Calculated properties

| Crystal | Space group | Theory | Modulus of rigidity [GPa] | Elastic modulus [GPa] |
|---|---|---|---|---|
| cubic Sn2Pt6Ni2Fe3 | I-43m | r2SCAN | 56 | 154 |